Crystal  Case  Method  Remark  Adsorption energy before reaction (negative if bound) [eV]  Reaction energy (from the separated reactants to the separated products) [eV]  Reaction energy (from the separated reactants to the adsorbed products, before desorption) [eV]  Desorption energy of the gaseous product [eV]
F-covered amorphous SiO₂ (4.1 F atoms/nm²)  ligand transfer F* + GeCl4 → Cl* + GeFCl3, which hands Cl to a top Si atom (originally bonded to 3 O and 1 F), 1.45 nm² cell  RPBE//r²SCAN+rVV10  not checked against measurements; one patch of a glass that a learned potential made; the surface is metastable, as it has a lower form  0.41  0.61  1.97  -1.36